DFT results

DD-RSH-CAM run on Al₂O₄Zn spinel (Fd-3m, cubic), interstitial hydrogen atom finished: (−1/+1) level relative to the valence band maximum = 5.95 eV, (−1/+1) level's depth below the conduction band minimum = 1.96 eV